DFT results

Compound & Space group & System & Theory & Remark & Result \\
\hline
Ti3AlC2 & P63/mmc & P substituting for C, 1 in 16 & PET-MAD-S 1.6 (machine-learned potential) & - & ΔE_sub 1.03 eV \\
AgFeSc2(110) surface & P4/mmm & 8.8 Å thick film & PET-OMat-S (machine-learned potential) & - & surface formation energy 1.29 J/m² \\
BiO3V(100) surface & Pnma & 5.6 Å thick film & PBEsol & - & vacuum work function 3.61 eV \\
Co5PdHfGe4 & Amm2 & - & AM05 & doubtful: it includes the strain energy of another functional's geometry & energy of mixing ΔE_mix (reference states: Co6HfGe4 and Pd6HfGe4, both in space group P-6m2) 23.61 meV atom⁻¹ \\
NbW2Mo8 & C2/m & (100) surface, 11.2 Å film & WC & doubtful: it includes the strain energy of another functional's geometry & surface formation energy 3.90 J/m² \\
NiCu7Zn4 & P-1 & - & HSE06 & - & density of states N(E) averaged over approximately E_F ± 0.4 eV 0.244 states/eV per atom \\
Mg2Cd2S3Se & Pmmm & - & MACE-MPA-0 (machine-learned potential) & - & K_0 72 GPa \\
In3Sc2 & P4/m & neutral point defect In_Sc, Sc-rich environment, 30 atoms per supercell & r2SCAN+SOC & doubtful: it includes the strain energy of another functional's geometry & formation enthalpy 2.26 eV \\